DFT results

## aminated (001) face of monoclinic-phase HfO2 carrying 3.8 bridge-bonded NH2 and 3.8 bridge-bonded OH per square nanometer, after adsorbing 5.7 molecules of HF per square nanometer, reaction HF(g) → HF(surface, split or whole), 1.05 nm^2 surface supercell
r2SCAN+rVV10 results
remark: not checked against measurements; a rebuilt layer, which a real surface needn't reach; the starting surface has a lower form
mean energy of reaction for building up this coverage from zero: -1.92 eV
average reaction energy from 3.8 per nm² to this coverage: -1.09 eV

## initially bare α-Al2O3(1-102), after replacing 12.3 O per nm² by S, reaction O(surface) + 1/2 S2(g) → S(surface) + 1/2 O2(g), 1.22 nm^2 surface supercell
rev-vdW-DF2//r2SCAN+rVV10 results
remark: not checked against measurements; a rebuilt layer, which a real surface needn't reach
mean energy of reaction for building up this coverage from zero: 2.40 eV

## partially Br-substituted Ge(100)-(2×1):H (one H per dimer atom, 0.8 H nm⁻² exchanged for Br), reaction H(surface) + 1/2 Br2(g) → Br(surface) + 1/2 H2(g), 1.28 nm^2 surface supercell
HSE06//r2SCAN+rVV10 results
remark: r2SCAN+rVV10 missed its lab check on metals
mean energy of reaction for building up this coverage from zero: -1.25 eV

## N/Ag(111) with 6.9 N atoms nm⁻² adsorbed on the originally clean surface, reaction N(g) → N(surface), 0.86 nm^2 surface supercell
RPBE//r2SCAN+rVV10 results
remark: r2SCAN+rVV10 missed its lab check; a rebuilt layer, which a real surface needn't reach
mean energy of reaction for building up this coverage from zero: -2.09 eV

## initially bare C-type (bixbyite) Y2O3(111) after 2-for-1 substitution of Br for O at 4.6 O sites per square nanometer, reaction O(surface) + 2 HBr(g) → 2 Br(surface) + H2O(g), 1.94 nm^2 surface supercell
r2SCAN+rVV10 results
remark: not checked against measurements; a rebuilt layer, which a real surface needn't reach
mean energy of reaction for building up this coverage from zero: -2.61 eV
average reaction energy from 3.1 per nm² to this coverage: -1.33 eV

## H-terminated Si(110) (one H per top Si atom) with 2.4 H per nm² replaced by I, reaction H(surface) + 1/2 I2(g) → I(surface) + 1/2 H2(g), 1.25 nm^2 surface supercell
RPBE//r2SCAN+rVV10 results
remark: r2SCAN+rVV10 missed its lab check on metals
mean energy of reaction for building up this coverage from zero: -0.54 eV

## GaN(0001) (0.75 ML NH2 and 0.25 ML NH3 filling the Ga top sites) + 1.0 HF adsorbed per nm², reaction HF(g) → HF(surface, split or whole), 1.05 nm^2 surface supercell
r2SCAN+rVV10 results
remark: not checked against measurements; the polar slab has an unscreened field
mean energy of reaction for building up this coverage from zero: -1.64 eV

## C54-TiSi2(001), restructured from the clean surface, after adsorbing 3.8 I per nm², reaction HI(g) → I(surface) + 1/2 H2(g), 1.57 nm^2 surface supercell
r2SCAN+rVV10 results
remark: not checked against measurements; a rebuilt layer, which a real surface needn't reach; r2SCAN+rVV10's magnetism here may be an artefact
mean energy of reaction for building up this coverage from zero: -2.00 eV

## 8.2 Br atoms nm⁻² on initially bare Si0.5Ge0.5(100) with p(2×2) buckled dimers, reaction 1/2 Br2(g) → Br(surface), 1.23 nm^2 surface supercell
rev-vdW-DF2//r2SCAN+rVV10 results
remark: r2SCAN+rVV10 missed its lab check on metals; a rebuilt layer, which a real surface needn't reach; one random arrangement of the alloy
average reaction energy from 6.5 per nm² to this coverage: -0.84 eV

## O adsorbed on clean ZrN(100), coverage 4.8 nm⁻², reaction 1/2 O2(g) → O(surface), 0.84 nm^2 surface supercell
rev-vdW-DF2//r2SCAN+rVV10 results
remark: not checked against measurements; a rebuilt layer, which a real surface needn't reach
mean energy of reaction for building up this coverage from zero: -3.91 eV
average reaction energy from 2.4 per nm² to this coverage: -4.47 eV

## Br adsorbed on clean GaAs(110), coverage 3.0 nm⁻², reaction 1/2 Br2(g) → Br(surface), 1.35 nm^2 surface supercell
rev-vdW-DF2//r2SCAN+rVV10 results
remark: r2SCAN+rVV10 missed its lab check on metals; a rebuilt layer, which a real surface needn't reach
mean energy of reaction for building up this coverage from zero: -1.58 eV
average reaction energy from 1.5 per nm² to this coverage: -1.82 eV

## AlN(0001) (0.75 ML NH2 and 0.25 ML NH3 filling the Al top sites) + 2.0 HCl adsorbed per nm², reaction HCl(g) → HCl(surface, split or whole), 1.00 nm^2 surface supercell
HSE06//r2SCAN+rVV10 results
remark: not checked against measurements; a rebuilt layer, which a real surface needn't reach; the polar slab has an unscreened field
mean energy of reaction for building up this coverage from zero: -1.39 eV
average reaction energy from 1.0 per nm² to this coverage: -1.43 eV